formula  system  theory  remark  result
gas-phase ligand exchange Cu(Me-amd) + AlCl3 → CuCl + Al(Me-amd)Cl2  Me-amd: N,N'-dimethylacetamidinate  transition-state theory with Eckart tunneling on PBE0-D3(BJ)//ωB97X-D3(BJ)  not checked against measurements; in ωB97M-V at 300 °C it's limited by collisions, so only an upper bound; overstated, as the saddle lies below the reactants; the pair may be trapped as a complex  log10 k at 100 °C (high-pressure limit, k in cm³ molecule⁻¹ s⁻¹) -9.6; log10 k at 200 °C (high-pressure limit, k in cm³ molecule⁻¹ s⁻¹) -9.5; log10 k at 300 °C (high-pressure limit, k in cm³ molecule⁻¹ s⁻¹) -9.5; log10 k at 400 °C (high-pressure limit, k in cm³ molecule⁻¹ s⁻¹) -9.5
H₂F₃⁻-induced Si–Si cleavage of Si(SiH₃)(OH)₂-SiH₃ in water (cluster model for Si)  3 additional explicit water molecules, 1 M etchant, associative pathway, not the lowest path found  PBE0-D3(BJ)/SMD//B3LYP-D4  this method missed its lab check  free energy of activation ΔG_act (25 °C, max. rise from reactants or any prior minimum) 61.5 kJ mol⁻¹
amorphous Ga₂O₃  Ga atom (bonded to 4 O at 1.82 to 1.91 Å) (the lower in coupling of 2 such), defect-free, melt-quenched sample 2  LAK on r2SCAN geometries  such values missed their lab check; a learned potential made the glass  gallium-71 quadrupolar coupling C_Q 12.6 MHz
P21/c-ZrO₂  on a (011) polar-phase template at +1% epitaxial strain, each phase in its own minimum-energy orientation  DFT-LDA  not checked against measurements  shortest lattice parameter of the pseudocubic cell 4.949 Å; second-longest pseudocubic lattice parameter 5.222 Å; long-axis lattice parameter of the pseudocubic cell 5.266 Å
first transition state in the aqueous cleavage of the Si-O bond of Si(OH)3-OTi(OH)3 (a cluster model of a silicate of Ti) by F⁻  3 further explicit waters, etchant at 1 mol/L, associative path; at this point: Si-F forms  B3LYP-D4/C-PCM  -  Si–O distance to the leaving group 1.634 Å; imaginary-mode frequency ν_i (magnitude) 171 cm-1; Si-F distance (forming bond) 2.192 Å; bond angle between the attacking and departing groups 83 °
gas-phase dissociative electron attachment e⁻ + ZrCl(OMe)2 → Zr(OMe)2⁻ + Cl  -  B2GP-PLYP-D3(BJ)//ωB97X-D3(BJ)  not checked against measurements  reaction threshold energy from thermochemistry at 0 K 4.88 eV
CH₃C(CH)C(CH₂)CH₃(ads) → CH₃C(C)C(CH₂)CH₃(ads) + H(ads) on the Ru(0001) surface  -  harmonic transition-state theory on RPBE//rev-vdW-DF2  -  log10(k_1/s⁻¹), forward step, T = 200 °C 11.4; log10(k_1/s⁻¹), forward step, T = 300 °C 11.7; log10(k_1/s⁻¹), forward step, T = 400 °C 12.0; log10 of the reverse reaction rate per site in s⁻¹ at unit coverages and 300 °C 8.1
zincblende indium monophosphide  point defect V_{P}, charge 0, spin 1/2, about D2d symmetry, nucleus: In with 3 P at 2.57 to 2.65 Å, with the most spin, mean of 4 alike  r2SCAN on HSE06 geometries  this charge is never the stable one; a mean over unlike nuclei or directions  spin-up minus spin-down electron count in the atom's Voronoi cell 0.120 electrons